With TASK, we obtain for missing O atom near the interface of amorphous Al2O3 with amorphous In3GaZn2O8 (d = 4.2 Å from interface 2 into a-Al2O3, local coordination 3 × Al) (remark: one site in one model; not converged with the cell's size; an unsure charge correction; a lower structure may be missing; the same calculation in HSE06 missed its lab check) an effective correlation energy U (charge +1) of -0.59 eV.
With HSE06 hybrid DFT, we obtain for one N atom replacing one O atom in amorphous Ga-Zn oxide (Ga:Zn atomic ratio 1:5) (3-fold O site, pre-defect distances 1.88/1.90 Å to Zn and 1.98 Å to Ga) (remark: a learned potential made the glass; not checked against measurements, and a related check on crystals missed; a single hole may be bound too weakly; one site in one model; includes a lasting rearrangement of the glass) an effective correlation energy U of -0.29 eV.
With HSE06 hybrid DFT, we obtain for Si_Hf point defect close to the interface of amorphous HfO2 on amorphous InGaZnO4 (d = 2.5 Å from interface 2 into a-HfO2, local coordination 6 × O) (remark: one site in one model; includes a wider rearrangement of the stack; this method missed its lab check) an effective correlation energy U (charge +1) of -1.12 eV.
With HSE06 (relaxed in HSE06), we obtain for an interstitially incorporated O2 molecule in amorphous indium-gallium oxide (In:Ga molar ratio of 1:2) (site bordering a void, geometry at charge 0: spin-triplet O2, both O atoms without metal bonds) (remark: a learned potential made the glass; not checked against measurements, and a related check on crystals missed; one site in one model; includes a lasting rearrangement of the glass) an effective correlation energy U of 0.14 eV.
With HSE06 hybrid DFT, we obtain for O_i in a-In-Ga-O (In:Ga = 1:5) (at a site where it rests at charge 0 as a peroxide ion, with O bonded to Ga at 1.88 Å, Ga at 1.96 Å, and O bonded to Ga at 1.87 Å) (remark: a learned potential made the glass; not checked against measurements, and a related check on crystals missed; a single hole may be bound too weakly; one site in one model) an effective correlation energy U of -0.78 eV.
Calculations on O_i near the interfaces of HfO2 with a SiO2 interlayer on Si(001) (0.6 Å on the Si side of interface 1, the top Si(001) face under SiO2, coordinated by 2 Si at charge 0 and by 2 Si at charge -2) with r2SCAN meta-GGA (remark: one site in one model; not converged with the cell's size; the same calculation in HSE06 missed its lab check) yield an effective correlation energy U (charge -1) of -3.40 eV.
With HSE06 (relaxed in HSE06), we obtain for self-localized holes in the peroxide configuration (q = +2) in an amorphous In-Ga-O network with 1 In to every 1 Ga (located within a few Å of an O atom contributing to the VBM, whose bonds were originally 1.88 Å to Ga and 2.06 and 2.08 Å to In) (remark: a learned potential made the glass; not checked against measurements, and a related check on crystals missed; one site in one model) an effective correlation energy U of -0.10 eV.
With TASK, we obtain for interstitial H near the SiO2/4H-SiC interfaces on both polar faces (1.2 Å into the amorphous SiO2 from interface 1, the Si face, (0001), of 4H-SiC against SiO2, bonded to 1 C at charge +2, bonded to 1 Si at charge -1) (remark: one site in one model; includes a wider rearrangement of the stack; the same calculation in HSE06 missed its lab check) an effective correlation energy U (charge +1) of 1.94 eV and an effective correlation energy U (charge 0) of 0.97 eV.
With r2SCAN meta-GGA, we obtain for the N_O defect in amorphous InGaZnO4 with a low mass density of 4.75 g cm⁻³ (oxygen position formerly bound to one gallium (1.86 Å) and three zinc atoms (1.96, 2.00, 2.07 Å)) (remark: a learned potential made the glass; not checked against measurements, and a related check on crystals missed; a single hole may be bound too weakly; one site in one model; the holes would rather be in the valence band) an effective correlation energy U of 0.92 eV.
With r2SCAN meta-GGA, we obtain for a Si dangling bond (backed by three O) near the interface of SiO2 on Si(001) under 1.5% biaxial tension (distance from interface 2 into the amorphous SiO2: 3.6 Å) (remark: one site in one model; a lower electronic state wasn't relaxed; the same calculation in HSE06 missed its lab check) an effective correlation energy U (charge 0) of 1.60 eV.
With HISS, we obtain for oxygen interstitial close to the amorphous Al2O3/amorphous InGaZnO4 interface (5.0 Å from interface 2 in a-Al2O3, coordinated by 2 Al and 1 O in the 0 charge state and by 3 Al in the -2 charge state) (remark: one site in one model; not converged with the cell's size; the same calculation in HSE06 missed its lab check) an effective correlation energy U (charge -1) of -0.78 eV.
With HISS, we obtain for missing O atom near the interface of amorphous HfO2 with amorphous InGa3Zn2O8 (1.7 Å deep in the a-InGa3Zn2O8 layer measured from interface 2, bonded to 2 Ga, 1 In and 1 Zn) (remark: one site in one model; a nearby site is lower; a lower state of another sort isn't counted; includes a wider rearrangement of the stack; not converged with the cell's size; a lower structure may be missing; the same calculation in HSE06 missed its lab check) an effective correlation energy U (charge +1) of -1.25 eV.
With TASK, we obtain for hydrogen interstitial close to the amorphous Al2O3/amorphous InGaZn4O7 interface (2.2 Å deep in the amorphous InGaZn4O7 measured from interface #1, number of bonds: 1 to O for charge +1 e, 2 to Ga for charge -1 e) (remark: one site in one model; the same calculation in HSE06 missed its lab check) an effective correlation energy U (charge 0) of -4.10 eV.
With HSE06 hybrid DFT, we obtain for an undercoordinated Si atom with a dangling bond and bonds to one Ge and two Si near the interface of nitrogen-incorporated SiO2 on Si0.75Ge0.25(110) constrained in plane to the Si lattice (z = 0.7 Å into Si0.75Ge0.25, with z = 0 at interface 1) (remark: one site in one model; this method failed its lab check on Si and SiC) an effective correlation energy U (charge 0) of 0.79 eV.
With HISS, we obtain for a peroxo species hosting self-trapped holes (charge state +2) in amorphous In-Ga-Zn-O (cation composition 2:1:2) (in a few-Å radius around an O site at the VB edge, original nearest neighbors In 2.02 Å, In 2.08 Å, Zn 2.14 Å) (remark: a learned potential made the glass; not checked against measurements, and a related check on crystals missed; a single hole may be bound too weakly; one site in one model; includes a lasting rearrangement of the glass) an effective correlation energy U of -1.20 eV.
Calculations on interstitial H near the interface of pseudomorphic Si on Si0.75Ge0.25(001) (8.2 Å inside the Si0.75Ge0.25 from interface no. 1, bonded to 2 Si for the +1 charge state, to 1 Si for the -1 charge state) with HISS (remark: one site in one model; the same calculation in HSE06 missed its lab check) yield an effective correlation energy U (charge 0) of -0.44 eV.